First-principles data

PET-OMat-S (machine-learned potential) predicts that ScCo2Sn (Fm-3m) has a formation enthalpy of -0.41 eV/atom.
HSE06 gives Ca4TaSbN6 (C2, No. 5) an atomic volume of 15.6 Å³/atom.